First-principles data

r2SCAN predicts that ScFeRh4Al2 in P4/mmm (remark: metallic, and in good metals electrons carry most of the heat) has a bulk/shear modulus ratio of 1.96, a longitudinal sound velocity of 6.27 km s⁻¹, a vt of 3.45 km s⁻¹, a Debye-averaged speed of sound of 3.85 km s⁻¹, a Debye temperature θD of 475 K and a minimum lattice thermal conductivity of 1.3 W/mK.